First-principles data

Formula  Symmetry  Theory  Volume [Å³ per atom]
trigonal BeZn$_{5}$S$_{3}$Te$_{3}$  P3m1  DFT-PBEsol  22.5
orthorhombic LaBiIn$_{2}$O$_{6}$  Imm2  SevenNet-0+D3(BJ) (machine-learned potential)  14.2